DFT results

## MoAu$_{3}$P$_{2}$ in P2$_{1}$, No. 4
r2SCAN+rVV10 results
calculated VBM–CBM gap: 0.00 eV

## Fe$_{4}$VSe$_{5}$ in P4/n, No. 85
r2SCAN+rVV10 results
magnetization M: 0.00 μB/atom

## NiGe$_{3}$ in P$\bar{3}$m1, No. 164
DFT-r2SCAN results
V/N: 17.3 Å³ per atom

## Ni$_{3}$GeS$_{5}$ in P2$_{1}$/c, No. 14
r2SCAN+rVV10 results
maximum on-site magnetic moment: 0.86 μ_B
saturation magnetic polarisation J$_{s}$: 0.00 T
Fermi-level spin polarization magnitude: 0.00 %
energy advantage of parallel spin alignment over the best alternative arrangement: -40 meV per magnetic atom

## Cu$_{2}$TaO$_{3}$ in P$\bar{3}$1m, No. 162
DFT-r2SCAN results
mass density: 7.37 g cm⁻³
ΔE vs. competing phases: 267 meV atom⁻¹
atomization energy per atom: 5.71 eV/atom
N(E$_{F}$): 0.25 per eV per atom

## CrBi$_{3}$As in C2/m, No. 12
r2SCAN+rVV10 results
calculated VBM–CBM gap: 0.00 eV

## W$_{3}$Ru$_{3}$Cd in Cm, No. 8
DFT-r2SCAN results
remark: the magnetic order is undecided
maximum on-site magnetic moment: 0.26 μ_B
saturation magnetic polarisation J$_{s}$: 0.00 T
Fermi-level spin polarization magnitude: 0.00 %
energy advantage of parallel spin alignment over the best alternative arrangement: 1 meV per magnetic atom

## Zr$_{4}$PtSi$_{4}$ (1 1 4) in C2/m, No. 12
DFT-r2SCAN results
specific surface energy: 1.70 J/m²

## Ca2NiAg in Pnma
DFT-r2SCAN results
mass density: 4.11 g cm⁻³
ΔE vs. competing phases: 22 meV atom⁻¹
atomization energy per atom: 3.11 eV/atom
N(E$_{F}$): 0.65 per eV per atom

## RuIrO5 in P21
r2SCAN+rVV10 results
magnetization M: 0.00 μB/atom

## HgCd$_{4}$Te$_{5}$ in R3m, No. 160
r2SCAN+rVV10 results
V/N: 34.6 Å³ per atom

## La$_{2}$Ni$_{2}$In in Pbam, No. 55
DFT-r2SCAN results
magnetization M: 0.00 μB/atom

## ScCo$_{4}$Al$_{8}$ in I4/mmm, No. 139
DFT-r2SCAN results
mass density: 4.64 g cm⁻³
ΔE vs. competing phases: 57 meV atom⁻¹
atomization energy per atom: 4.43 eV/atom
N(E$_{F}$): 0.54 per eV per atom

## Ca$_{3}$MoO$_{6}$ in R$\bar{3}$, No. 148
DFT-r2SCAN results
magnetization M: 0.00 μB/atom

## Zr$_{2}$Mn$_{5}$Sn$_{3}$ in Pmn2$_{1}$, No. 31
DFT-r2SCAN results
formation enthalpy: -0.16 eV/atom

## Mg2Al4Se7S in R3m
DFT-r2SCAN results
mass density: 3.62 g cm⁻³
ΔE vs. competing phases: 23 meV atom⁻¹
atomization energy per atom: 3.92 eV/atom

## V2GaSn in P4/nmm
DFT-r2SCAN results
maximum on-site magnetic moment: 1.94 μ_B
saturation magnetic polarisation J$_{s}$: 0.00 T
Fermi-level spin polarization magnitude: 0.00 %

## Ba$_{2}$CuInS$_{4}$ in P2$_{1}$/m, No. 11
DFT-r2SCAN results
mass density: 4.44 g cm⁻³
ΔE vs. competing phases: 56 meV atom⁻¹
atomization energy per atom: 4.27 eV/atom

## Cu$_{3}$SF in R32, No. 155
r2SCAN+rVV10 results
mass density: 5.64 g cm⁻³
ΔE vs. competing phases: 114 meV atom⁻¹
atomization energy per atom: 3.85 eV/atom

## Ti$_{5}$Co$_{2}$NiC$_{5}$ in P4/mmm, No. 123
DFT-r2SCAN results
V/N: 10.6 Å³ per atom

## ZnGaF$_{3}$ in R$\bar{3}$c, No. 167
DFT-r2SCAN results
V/N: 13.2 Å³ per atom

## Hg$_{2}$Te in Imm2, No. 44
r2SCAN+rVV10 results
magnetization M: 0.00 μB/atom

## YNi2Au3 in Pc
DFT-r2SCAN results
magnetization M: 0.00 μB/atom

## FeAs$_{2}$O$_{4}$ in P4$_{2}$/mbc, No. 135
r2SCAN+U+rVV10 results
formation enthalpy: -1.41 eV/atom

## La$_{6}$Cr$_{6}$O$_{17}$ (1 0 1) in C2, No. 5
r2SCAN+U results
remark: may be polar
specific surface energy: 1.63 J/m²

## Sr$_{10}$Ni$_{5}$O$_{19}$ in C2/m, No. 12
DFT-r2SCAN results
V/N: 13.0 Å³ per atom

## Y3BO3N2 in Pmmm
DFT-HSE06 results
calculated VBM–CBM gap: 3.82 eV

## CrNbRuSe6 in R3m
r2SCAN+rVV10 results
remark: the magnetic order is undecided
magnetization M: 0.00 μB/atom

## NaAgNb$_{4}$Br$_{4}$F$_{24}$ in P$\bar{1}$, No. 2
rev-vdW-DF2 results
formation enthalpy: -2.56 eV/atom

## TaRh6Sb in Fm-3m
DFT-r2SCAN results
formation enthalpy: -0.42 eV/atom

## B$_{2}$O$_{3}$ in Cmcm, No. 63, treated as non-magnetic
r2SCAN+rVV10 results
mass density: 2.44 g cm⁻³
atomization energy per atom: 6.77 eV/atom
observed: B2O3 (amorphous): density = 1.84 g/cm³ (glass, relative density); B2O3 (phase not stated): cohesive energy = 6.467 eV per atom (heats of formation)

## ScTiOsO$_{6}$ in P312, No. 149
LDA, by the generalised Bloch theorem results
energy lowering from the most stable collinear to a spiral spin structure, calculated with generalised Bloch boundary conditions: 6.7 meV per magnetic atom
real-space period of the spiral magnetic order using the generalised Bloch theorem: 6 Å